Simulation summary

DFT (r2SCAN) gives a Ga atom (bonded to 4 O; 3.92 Å from the defect) at an O vacancy holding one H (charge -1; as H on metal; the missing O was bonded to 4 Zn; nearest metals Zn at 1.6 Å, Zn at 1.8 Å, Zn at 1.9 Å, Zn at 2.1 Å and Zn at 2.9 Å) in amorphous gallium-zinc oxide (1:2 Ga:Zn) (remark: such values missed their lab check; a learned potential made the glass; it may ionize in a larger cell; metals trap two of the electrons, and in HSE06 such forms are almost never as stable as charge +1) a C_Q(⁷¹Ga) of 17.1 MHz and a η (EFG) of 0.64.

hybrid DFT (HSE06) predicts that interstitial F next to interstitial H in α-quartz SiO2 [P3221] (in its lowest form at each charge) (remark: the pair may not be bound; not checked against measurements) has a (0/2-) transition level above the valence band of 6.55 eV, a pressure dependence of the (0/-2) level above E$_{V}$, d(E$_{T}$ − E$_{V}$)/dP of -23 meV/GPa and a rate of change with pressure of E$_{C}$ − E$_{T}$ for the (0/-2) level of 128 meV/GPa.

PBEsol ΔSCF on r2SCAN+rVV10 geometries predicts that a C atom (in CH3O; bonded to 3 H and O) of reacted MeOH (split into CH3O (on Al) and H (on N)) on clean AlN(10-10) (θ = 1.08 nm⁻²) (remark: not checked against measurements; other products may be lower) has a C 1s BE shift referenced to C with 3 H and one O as bonded neighbours in methanol vapour of -2.10 eV.

HSE06 on r2SCAN+rVV10 geometries gives Ge-substituted Hf$_{0.5}$Zr$_{0.5}$O$_{2}$ with the tetragonal P42/nmc structure and an Ge cation fraction of 6.25% (Hf$_{15}$Zr$_{15}$Ge$_{2}$O$_{64}$ SQS supercell, one configuration, matched to the polar phase's (111) plane at 0% biaxial strain, own lowest-energy orientation) (remark: not checked against measurements) a calculated VBM–CBM gap (counting any defect levels) of 5.97 eV.

harmonic transition-state theory on RPBE//rev-vdW-DF2 gives the formation of adsorbed atomic Zn and adsorbed N(CH$_{3}$)$_{2}$ from Zn(N(CH$_{3}$)$_{2}$)* on Mo(110) (remark: the saddle has no imaginary mode on a rigid slab; the barrier may be too low, as DFT didn't follow the whole path) a log10(k$_{1}$/s⁻¹), forward step, T = 200 °C of 13.0, a log10(k$_{1}$/s⁻¹), forward step, T = 300 °C of 13.1, a log10(k$_{1}$/s⁻¹), forward step, T = 400 °C of 13.1 and a 300 °C reverse rate constant per site at unit coverages, log10(k/s⁻¹) of 9.1.

CCSD(T)//PBE0-D3(BJ) predicts that the gas-phase reaction Ti(NH2)(NMe2)3 → Ti(NMe2)3 + NH2 (remark: not checked against measurements) has a reaction enthalpy for bond cleavage at 298 K of 388.2 kJ mol⁻¹.

r2SCAN on r2SCAN+rVV10 geometries predicts that a Si atom (bonded to N and 3 C) of intact adsorbed SiMe3(NMe2) on bare a-InGaZnO$_{4}$ (θ = 0.86 nm⁻²) (remark: one small patch, and a learned potential made the glass) has a ground-state QTAIM charge of Si of 2.84 e, a Bader atomic charge q(Si) in the core-hole final state, hole charge counted of 2.00 e and a ΔN$_{Bader}$ of the adsorbate (core-hole state minus ground state, overestimates charge transfer) of 0.12.

rev-vdW-DF2 predicts that the reaction Ni(dmap)2* → Ni(CH3N(CH2)CH2CH(CH3)O)(dmap)* + H* on Ni-terminated δ-Ni2Si(100) (axes b < a < c) (dmap: 1-dimethylamino-2-propoxide) has a stretched C-H bond length in the TS geometry (bond breaking) of 1.58 angstrom, a transition-state imaginary-mode wavenumber with immobile slab atoms, sign dropped of 729 cm^-1, a net QTAIM charge on the adsorbate in the transition state of -0.20 e and a ZPE correction to E$_{a}$,fwd of -0.17 eV.